DFT results

formula	case	functional	remark	θf (scattered Ar, from normal) [degrees]	total scattering angle of reflected Ar with respect to the incident beam direction [degrees]
(111) face of copper, initially clean, with 9.1 Cl per nm² added	one impact of a neutral 15 eV Ar atom, along the normal, straight-in line passing 0.84 Å from Cl (z = +1.6 Å) and 0.17 Å from Cu (z = −0.4 Å), z from the top, slab at 0 K	r²SCAN molecular dynamics	not checked against measurements; one trajectory, not a mean	14	166
pristine monoclinic HfO2(-111)	one impact of a neutral 50 eV Ar atom, 75° from the surface normal, b = 1.67 Å from Hf (0.9 Å below top) and b = 1.94 Å from O (0.4 Å below top), T_slab = 0 K	r²SCAN molecular dynamics	not checked against measurements; one trajectory, not a mean	76	29